Simulation summary

HSE06 ΔSCF on r²SCAN geometries predicts that a Zn atom (neighbours O at 1.90, 1.95, 2.07 and 2.13 Å; nearest metal Ga at 2.83 Å) in a-InGaZnO4 at a low density of 5.24 g/cm³ (defect-free quenched configuration #6) (remark: not checked against measurements; a learned potential made the glass) has a core-level Zn 2p binding-energy shift (relative to its element's mean in the defect-free film) of 0.23 eV.